First-principles data

Crystal & Space group & System & Theory & Remark & Result & experiment \\
\hline
monoclinic CdPb$_{3}$Se$_{4}$ & C2/m, #12 & +1.5% biaxial strain in the (100) plane & GGA-PBE & - & V/N 29.1 Å³ per atom & - \\
trigonal NbTaHfC$_{3}$ & P-3m1, #164 & P-3m1 order with 0% unlike pairs & PET-OMat-S (machine-learned potential) & - & E$_{form}$ -0.74 eV/atom & - \\
monoclinic SrGe$_{2}$SiS$_{5}$ & Cm, #8 & - & GGA-PBE & - & V/N 22.9 Å³ per atom & - \\
Be5S4Te & I-4m2 & - & GGA-PBE & - & mass density 3.122 g/cm³; average distance from each atom to its closest neighbor 2.161 Å; length of lattice vector a 3.572 Å; c lattice constant 25.08 Å; avg. NN distance at the Be site (4 neighbors) 2.186 Å & - \\
NaGaO2 & R-3m & - & GLLB-SC & - & computed band-gap energy 6.03 eV & - \\
Na6SbAsO8 & P23 & - & MACE-MPA-0 (machine-learned potential) & - & isotropic shear modulus μ (Hill approximation) 14.08 GPa; VRH-averaged elastic modulus E 38.30 GPa; elastic constant C$_{11}$ 91.99 GPa; elastic constant C$_{12}$ 22.29 GPa; elastic constant C$_{44}$ 6.86 GPa; ν (Hill average) 0.360 & - \\
trigonal ordered InSe$_{0.75}$S$_{0.25}$ & P3m1, #156 & +2.25% shear strain between [11-20] and [0001] & PBE0@PBE & - & computed minimum direct band gap 1.836 eV & - \\
cubic AlNiZrHf & F-43m, #216 & - & PET-OMat-S (machine-learned potential) & - & softest optical mode frequency at q = 0 (negative if unstable) 100.7 1/cm & - \\
EuCdZnP2 & P3m1 & - & MACE-MPA-0 (machine-learned potential) & - & softest optical mode frequency at q = 0 (negative if unstable) 78.19 1/cm & - \\
orthorhombic NbZrHf$_{2}$O$_{8}$ & Pmm2, #25 & - & AM05 & doubtful & DOS near E$_{F}$ (about ±0.4 eV) 0.253 states/eV per atom & - \\
cadmium thiogallate (Ga$_{2}$CdS$_{4}$) & - & - & WC & - & E$_{form}$ -0.72 eV/atom & - \\
tetragonal Pd$_{5}$Cu$_{3}$ & I4/mmm, #139 & - & GGA-PBE & - & mass density 10.58 g/cm³; average distance from each atom to its closest neighbor 2.706 Å; length of lattice vector a 5.480 Å; c lattice constant 7.558 Å; avg. NN distance at the Pd site (12 neighbors) 2.717 Å & - \\
orthorhombic FeLiAsO$_{4}$ & Pnma, #62 & on the lattice of LiFePO4 & DFT-LDA & - & highest spin magnetic moment among all atomic sites 3.557 Bohr magnetons & - \\
CrTiMoN3 & P3m1 & - & r2SCAN meta-GGA & - & magnetization M 0.38 μ_B/atom & - \\
orthorhombic ordered Cd$_{0.5}$Hg$_{0.5}$S & Pmn2$_{1}$, #31 & - & WC & - & computed band-gap energy 0.18 eV & - \\
KTlBr2 & P-3m1 & - & GGA-PBEsol & - & Θ$_{D}$ (elastic) 123.7 K & - \\
hexagonal Co$_{6}$MoAl & P-6m2, #187 & +1.6% biaxial strain in the (11-20) plane & DFT-LDA & - & computed band-gap energy 0.00 eV & - \\
Na2Be3S4 & P-6m2 & +2.4% biaxial strain in the (0001) plane & GGA-PBEsol & - & computed band-gap energy 2.42 eV & - \\
tetragonal CrSrO$_{4}$ & I4$_{1}$/amd, #141 & - & LAK & doubtful: it includes the strain energy of another functional's geometry & E$_{form}$ -2.51 eV/atom & CrSrO4 (monoclinic, P21/c): formation enthalpy = -1435 kJ/mol \\
monoclinic InGa$_{2}$BP$_{4}$ & Pm, #6 & - & GFN1-xTB (tight binding) & - & V/N 20.5 Å³ per atom & - \\
orthorhombic TiO$_{2}$ & Pca2$_{1}$, #29 & on the lattice of HfO2 & PBEsol0 & - & computed minimum direct band gap 4.116 eV & unstrained TiO2 (anatase, I41/amd): smallest direct gap = 3.5 eV \\
rhombohedral Hf$_{3}$N$_{2}$ & R3m, #160 & +1.6% biaxial strain in the (10-10) plane & CHGNet 0.3.0 (machine-learned potential) & - & strain energy 4.704 meV per atom; average in-plane stress (tensile positive) 3.388 GPa & - \\
rhombohedral ordered PbSe$_{0.5}$Te$_{0.5}$ & R-3m, #166 & +1% biaxial strain in the (0001) plane & DFT-LDA & without LO-TO splitting & top zone-centre optical mode 125 1/cm & - \\
monoclinic SnAgIn$_{3}$ & Cm, #8 & - & DFT-LDA & - & DOS near E$_{F}$ (about ±0.2 eV) 0.417 states/eV per atom & - \\
β-Si$_{3}$N$_{4}$ & - & -3% uniaxial strain along [1-100], other dimensions held & CHGNet 0.3.0 (machine-learned potential) & - & softest optical mode frequency at q = 0 (negative if unstable) 136.8 1/cm & - \\
tetragonal Ni$_{2}$La$_{2}$SrO$_{7}$ & I4/mmm, #139 & - & r2SCAN meta-GGA & - & highest spin magnetic moment among all atomic sites 1.080 Bohr magnetons & - \\
tetragonal GeSb$_{2}$Se$_{4}$ & I-4m2, #119 & at 1 GPa & PET-MAD-S 1.6 (machine-learned potential) & - & V/N 25.8 Å³ per atom & - \\
rhombohedral GaInSe$_{3}$ & R32, #155 & - & DFT-LDA & - & DOS near E$_{F}$ (about ±0.2 eV) 0.128 states/eV per atom; isotropic shear modulus μ (Hill approximation) 19.57 GPa; VRH-averaged elastic modulus E 53.90 GPa; elastic constant C$_{11}$ 113.0 GPa; elastic constant C$_{12}$ 68.82 GPa; elastic constant C$_{13}$ 47.27 GPa & - \\
rhombohedral CdCl$_{2}$ & R-3m, #166 & - & PBE+D3 & - & E$_{form}$ -1.18 eV/atom & formation enthalpy = -389 kJ/mol (298 K) \\
tetragonal ordered PbHf$_{0.5}$Zr$_{0.5}$O$_{3}$ & P4/mmm, #123 & - & DFT-LDA & - & length of lattice vector a 4.095 Å; c lattice constant 8.193 Å; mass density 9.426 g/cm³; average distance from each atom to its closest neighbor 2.212 Å & - \\
RuO2 & P42/mnm & -0.5% uniaxial strain along [001] & GFN1-xTB (tight binding) & - & softest optical mode frequency at q = 0 (negative if unstable) 160.2 1/cm & - \\
rhombohedral PbLi$_{8}$O$_{6}$ & R-3, #148 & - & HSE06@PBE & - & computed band-gap energy 4.03 eV & - \\